Simulation summary

Formula, Space group, System, Method, Result
polar orthorhombic ZrO2, -, chlorine dopant on an oxygen site, the study of a defect in DD-RSH-CAM (with r²SCAN's lattice and size correction), "defect's donor level by DD-RSH-CAM, below the conduction-band bottom 0.83 eV; defect's acceptor level by DD-RSH-CAM, above the valence-band top 5.62 eV; defect's deepest level by DD-RSH-CAM, from the nearer band edge 0.83 eV"
MgNiIn4(110) surface, "I4/mcm, no. 140", -, RPBE, adsorption energy of H by RPBE -0.053 eV; adsorption energy of CO by RPBE -1.03 eV; adsorption energy of H less that of CO by RPBE 0.97 eV
Hf15SnO32, "P1, no. 1", -, r2SCAN, energy of formation -3.67 eV per atom
Ag2MgSiSe4, I-4, -, HSE06, energy of formation -0.65 eV per atom